According to PBEsol, the (11-20) surface of Pb2SnSeTe2 (space group P3m1) (6.7 Å film) has an E_vac − E_CBM of 4.07 eV. According to rev-vdW-DF2, an atomically thin sheet of tolbachite (cupric chloride) (2 layers thick) has a near-Fermi-level density of states (DOS, window half-width ≈ 0.2 eV) of 0.397 states/eV per atom, a spin polarization P close to the Fermi level of -21.20 % and a maximum site-projected spin moment of 0.461 μ_B. According to HSE06, ordered RbSr0.5Ca0.5As (space group P-4m2, no. 115) has a theoretical largest Eg near the Fermi energy of 1.724 eV and a theoretical gap between the highest occupied and lowest unoccupied levels of 1.724 eV. According to PBEsol, the (010) facet of PtNi3 (space group C2/m, no. 12) (3.9 Å thick layer) has a net spin moment of 0.74 μB per atom. At the PBEsol level, CrFe5Ni6 (space group C2/m, no. 12) (remark: doubtful) shows a cell length a of 12.13 Å, a b of 4.904 Å, a lattice parameter c of 4.338 Å, a density ρ of 8.801 g/cm³, an average distance from each atom to its closest neighbor of 2.441 Å and a conventional unit-cell parameter β of 91.72 degrees. At the r²SCAN level, As substituting for Se in NaCl-type tin(II) selenide (1 of 16 replaced) shows a cell length a of 6.000 Å, a mean dopant–neighbour distance over the 6 closest atoms of 2.917 Å and a change in average atomic volume of -1.089 %. According to r²SCAN+rVV10, the (100) facet of Ti2CuH2 (space group I4/mmm, no. 139) (6.2 Å thick layer) has a near-Fermi-level density of states (DOS, window half-width ≈ 0.2 eV) of 0.542 states/eV per atom. According to r²SCAN, the (010) surface of CoPt2Cu4 (space group Immm) (5.4 Å film) has a net spin moment of 0.32 μB per atom. At the HSE06 level, the (100) facet of CsAgBiCl6 (space group C2, no. 5) (3.6 Å thick layer) (remark: doubtful: it includes the strain energy of another functional's geometry) shows a surface energy of 0.13 J/m². According to optB88-vdW, a neutral Ca-on-Ag antisite (site 1 of 3) in SrCa2Ag9 (space group C2/m) (36-atom cell, from the pure elements) (remark: doubtful: it includes the strain energy of another functional's geometry) has an energy of formation of 0.90 eV. According to rigid-ion Morse (force field), the (010) facet of Al2Si2O7 (space group P21/c, no. 14) (9.3 Å thick layer) has a surface energy of 1.70 J/m². According to r²SCAN, the neutral In vacancy (site 1 of 2) in ordered Sc0.5In0.5N (space group Pmmm, no. 47) (24 atoms/cell) has an average outward displacement of the defect's nearest neighbors of 0.125 Å and a maximum displacement of a host atom from its unrelaxed position of 0.155 Å. According to MGGAC, the (010) facet of ordered AgCl0.5Br0.5 (space group Fmm2, no. 42) (5.9 Å thick layer) has an ionisation energy of 6.40 eV. According to HSE03, the (001) facet of Rh2ZnIn5 (space group P42/m, no. 84) (7.1 Å thick layer) has a theoretical VBM–CBM gap of 0.00 eV. According to HSE06, Cu substituting for Ag in Ca2AgGa3Ge4 (space group P-4m2, no. 115) (25% Cu substitution) has a near-Fermi-level density of states (DOS, window half-width ≈ 0.4 eV) of 0.237 states/eV per atom. According to HSE06, the (100) facet of SrCuNiP2 (space group I-4m2, no. 119) (8.0 Å thick layer) (remark: doubtful: it includes the strain energy of another functional's geometry) has a surface energy of 1.04 J/m². According to PBEsol, the neutral Zn vacancy in MgCdZnSe3 (space group Cm, no. 8) (36 atoms/cell) (remark: doubtful: the moment doesn't fit the electron count, so bands are partly filled on this k-mesh) has a theoretical largest Eg near the Fermi energy of 1.291 eV and a theoretical gap between the highest occupied and lowest unoccupied levels of 0.000 eV. At the HSE06 level, Te substituting for Sb (site 2 of 3) in ordered In0.25Ga0.75As0.25Sb0.75 (space group Pm, no. 6) (1 of 12 replaced) shows a theoretical gap between the highest occupied and lowest unoccupied levels of 0.000 eV. At the r²SCAN level, the neutral Y vacancy in YCu3P2 (space group P-1, no. 2) (relative to the pure elements, supercell of 24 atoms) (remark: doubtful: this method may have relaxed the cell to another structure than the given one) shows an energy of formation of 4.45 eV. At the PBEsol level, a neutral Cu vacancy in IrCuB (space group Fdd2) (24-atom cell) shows a near-Fermi-level density of states (DOS, window half-width ≈ 0.4 eV) of 0.248 states/eV per atom. According to HSE06, Cl substituting for O (site 4 of 6) in MgO (space group P3m1) (1 in 24) has a theoretical gap between the highest occupied and lowest unoccupied levels of 0.000 eV. At the WC level, LiBa2CuP2 (space group P-6m2, no. 187) shows a mh* (harmonic average over directions) of 0.189 mₑ. According to HSE06, ordered Rb2S0.5Se0.5 (space group P4/mmm, no. 123) has a theoretical largest Eg near the Fermi energy of 2.761 eV and a theoretical gap between the highest occupied and lowest unoccupied levels of 2.761 eV. According to PBEsol, the neutral Fe vacancy in Y3Fe2Ge7 (space group P2/m, no. 10) (24 atoms/cell) has a near-Fermi-level density of states (DOS, window half-width ≈ 0.4 eV) of 0.586 states/eV per atom.